DFT results

[PBEsol on r2SCAN+rVV10 geometries] anatase-type TiO2 with Si occupying 3 of the Ti sites in 8 formula units, single SQS, zero stress, space group P2, ideal anatase axes with a ≤ b (remark: not checked against measurements): mean Born effective charge Z*_aa of Si = 4.84 e, avg. Si Born effective charge (BEC, bb component) = 4.84 e, ⟨Z*_cc⟩ of Si = 4.31 e, mean Born effective charge Z*_aa of Ti = 5.56 e, avg. Ti Born effective charge (BEC, bb component) = 5.56 e, ⟨Z*_cc⟩ of Ti = 5.36 e